DFT results

At the DFT-r2SCAN level, the (100) surface of CaPt2Zn4 (P42/mnm) (remark: on (100), next to Pt) shows a r2SCAN H2* dissociation barrier of 0.38 eV, an activation barrier Ea for dissociative adsorption of H2(g) calculated with the r2SCAN functional of 0.283 eV, a r²SCAN co-adsorption energy of adjacent H2 fragments of -0.17 eV and a r2SCAN TS energy for H2 dissociation relative to the gas-phase molecule and clean surface of 0.28 eV.

At the r²SCAN+U level, barium molybdenum oxide (Ba4Mo3O10) (I4/mmm, no. 139) shows a formation energy of -2.68 eV/atom.

According to DFT-r2SCAN, V6O13 (hexavanadium tridecaoxide) (Fmmm, no. 69) (remark: the magnetic order is undecided) has a total magnetic moment per atom of 0.00 μ_B/atom.

At the DFT-r2SCAN level, a dilute Cr impurity in C11b tungsten silicide shows an E_sol(Cr) of -0.53 eV, a chromium solution energy E_sol at saturation of 0.27 eV and a misfit volume of Cr of -4.3 Å^3.

According to r²SCAN+rVV10, Ho3SnSe2 (C2/m) (no spin) (remark: 4f levels left out) has a calculated E_gap of 0.00 eV.

At the DFT-PBEsol level, chromium gallium carbide MAX phase shows a shear modulus of 129 GPa and a Young modulus of 317 GPa.

At the r²SCAN, from the Fermi surface level, the Gd-Lu-Ni compound Gd2LuNi9 (R-3m, no. 166) shows an average Drude plasma frequency of 2.90 eV.

According to r²SCAN+rVV10, silver bismuth telluride (Ag3BiTe4) (P2/m, no. 10) has a total magnetic moment per atom of 0.00 μ_B/atom.

At the the study of a defect (r²SCAN+rVV10, against HSE06's band edges, with one trapped carrier's self-interaction removed) level, an antimony substitutional on tellurium in TeSe3O (P1, no. 1) shows a formation energy of the defect with the Fermi level at mid-gap, under growth conditions that favour it of 0.06 eV.

According to DFT-r2SCAN, the Pm-Al compound Pm3Al (P63/mmc, no. 194) has a shear modulus of 26 GPa and a Young modulus of 65 GPa.

At the DFT-r2SCAN level, YC (yttrium monocarbide) (Fm-3m, no. 225) shows a formation energy of -0.08 eV/atom.

At the RPBE level, the (101) surface of lanthanum cobalt antimonide (LaCoSb2) (P4/nmm, no. 129) shows a C adsorption energy (RPBE) of 3.121 eV, an adsorption energy of CH3 calculated with the RPBE functional of 0.61 eV and a ΔE(*C) − ΔE(*CH3) (GGA-RPBE) of 2.51 eV.